We ran DFT (PBEsol) on the neutral point defect Ge_Si (4-fold site) in La2Ni4GeSi3 [P-4m2] (30-atom supercell, referenced to the pure elements) and found that its defect formation energy is 0.2 eV.
We ran DFT-LDA on FeSi [Pm-3m] and found that its density of states within about 0.4 eV of the Fermi level is 0.485 states/eV per atom.